Task: estimate the HSE12s result for Mn substituting for Zn in ZnO [F-43m] (1 in 27).
Answer: calculated occupied-unoccupied gap 2.307 eV, total magnetization of the cell 5 Bohr magnetons and highest spin magnetic moment among all atomic sites 4.298 Bohr magnetons

Q: What does r²SCAN give for CoAl5 [P-3m1]?
A: The N(E) within ~0.2 eV of E_F is 0.395 states/eV per atom, the spin polarization near E_F is -24.74 % and the highest spin magnetic moment among all atomic sites is 0.957 Bohr magnetons.

Task: estimate the r2SCAN+rVV10 result for a (001)-oriented Sr2CrN3 surface [P-1] (12.1 Å thin film).
Answer: calculated E_g 1.22 eV

Q: What does GGA-PBEsol give for a neutral Sn-on-Pb antisite (site 1 of 2) in Pb3SnS4 [Pmn21] (32-atom cell, from the pure elements)?
A: The defect formation energy is 0.21 eV.

Q: What does CAM-B3LYP+SOC give for Mo replacing W in ScInW2O8 [P-3m1] (8.33% Mo substitution)?
A: The calculated max. energy gap near E_F is 7.874 eV and the calculated occupied-unoccupied gap is 7.874 eV.

Q: What does BEEF-vdW give for Ru replacing Rh (site 2 of 3) in La2Rh4NiAs3 [C222] (1/12 substitution) (remark: doubtful: it includes the strain energy of another functional's geometry)?
A: The ΔE_sub is 0.33 eV.

Q: What does DD-RSH-CAM give for Ba2H3Br [P-3m1]?
A: The calculated max. energy gap near E_F is 3.948 eV and the calculated occupied-unoccupied gap is 3.948 eV.

Task: estimate the GW (G0W0 from HSE06) result for Pt replacing Ca in dicalcium aluminate (Ca2Al2O5) [Ima2] (1/8 substitution).
Answer: calculated max. energy gap near E_F 5.010 eV and calculated occupied-unoccupied gap 5.010 eV